First-principles data

1. W(CO)2 adsorbed on the W(110) surface: rev-vdW-DF2 shortest bond from adsorbate W to surface W 2.53 Å, shortest bond from adsorbate C to surface W 2.08 Å, shortest bond from adsorbate O to surface W 2.06 Å, longest W-C bond length within the adsorbate 2.45 Å, longest C-O bond length within the adsorbate 1.34 Å, W-O bond length within the adsorbate 2.02 Å